crystal & case & method & remark & result \\
\hline
amorphous In-Zn-O with In:Zn = 1:2 & In atom (neighbours O at 2.08, 2.16, 2.18, 2.21, 2.28 and 2.31 Å; nearest metal Zn at 3.04 Å; 4.99 Å from the defect) at an O vacancy (charge +1; the missing O was bonded to 4 Zn; nearest metals Zn at 1.9 Å, Zn at 1.9 Å, Zn at 2.0 Å, Zn at 2.4 Å and Zn at 3.4 Å) & LAK on r2SCAN geometries & a learned potential made the glass; it may ionize in a larger cell; this form is never the stable one in HSE06 & s-orbital spin population in the atom's PAW sphere 0.002 electrons; on-site p spin magnetisation within the PAW radius 0.001 electrons; atomic d spin population ρ$_d$ within the PAW radius 0.001 electrons \\
the gas-phase dissociation Ta(OH)⁻ → Ta + OH⁻ & - & ωB97M-V//ωB97X-D3(BJ) & not checked against measurements; includes a large, rough spin-orbit shift; an atom's spin-orbit lowering may be too small & energy change on dissociation at 0 K 3.41 eV \\